DFT results

DFT-r2SCAN predicts that an In atom (with a share of the trapped electrons; neighbours O at 2.07, 2.13 and 2.21 Å; nearest metal In at 2.84 Å; 1.78 Å from the defect) at an O vacancy holding one H (charge -1; as H on metal; the missing O was bonded to 2 In and 1 Zn; nearest metals In at 1.6 Å, In at 1.8 Å, Zn at 2.2 Å, Zn at 2.6 Å and In at 3.4 Å) in low-density non-crystalline InGaZnO4 (mass density 5.24 g/cm³) (remark: not checked against measurements; a learned potential made the glass; metals trap two of the electrons, and in HSE06 such forms are almost never as stable as charge +1; without the cell's charged background, about 0.2 eV higher per unit of positive charge; with the core hole its sign may differ) has an initial-state In 1s binding-energy shift (relative to its element's mean in the defect-free film) of 0.44 eV and an initial-state In 1s binding-energy shift (relative to the same atom without the defect) of 0.05 eV.